| Compound | Symmetry | Theory | Curie temperature without 4f moments [K] | Mean field temperature without 4f moments [K] | Curie Weiss temperature without 4f moments [K] | Magnon bandwidth [meV] |
|---|---|---|---|---|---|---|
| DyFe2Ge2 | I4/mmm | r²SCAN | 1100 | 1690 | 1690 | 677 |